First-principles data

## cubic dititanium carbide
optB88-vdW results
formation enthalpy: -0.70 eV per atom

## Ba2CuSi2O7 (space group P-42_1m, no. 113)
r2SCAN+U results
formation enthalpy: -2.89 eV per atom

## C15b ZrCu5
DFT-r2SCAN results
formation enthalpy: -0.14 eV per atom

## Zn2TiON2 (space group P6_3mc, no. 186)
DFT-r2SCAN results
formation enthalpy: -1.26 eV per atom

## ZnCrF5 (space group C2/c)
r2SCAN+U results
formation enthalpy: -2.81 eV per atom

## Cu2HgSiSeS3 (space group Pmn2_1, no. 31)
r2SCANh results
formation enthalpy: -0.50 eV per atom

## Mg5VO6 (space group C2/m, no. 12)
DFT-r2SCAN results
formation enthalpy: -2.83 eV per atom

## Ba3In2O6 (space group I4/mmm, no. 139)
r2SCAN+rVV10 results
formation enthalpy: -2.48 eV per atom

## Cu3InTe4 (space group P-4m2, no. 115)
DFT-r2SCAN results
formation enthalpy: -0.19 eV per atom

## Sc2SbP (space group P6_3/mmc, no. 194)
r2SCAN+rVV10 results
formation enthalpy: -1.40 eV per atom

## PdAl2 (space group Fm-3m, no. 225)
DFT-r2SCAN results
formation enthalpy: -0.63 eV per atom

## Sc6Se5S (space group C2/m, no. 12)
DFT-r2SCAN results
formation enthalpy: -1.88 eV per atom